single Ni adatom on clean MgO(100)
functional: r2SCAN+rVV10
distance to the nearest O atom (at the easiest hop's saddle): 2.19 Å
height above the clean surface's outermost atom (at the easiest hop's saddle): 1.77 Å
Bader charge (at the easiest hop's saddle): -0.14 e
magnitude of its Hirshfeld spin moment (at the easiest hop's saddle): 1.76 μB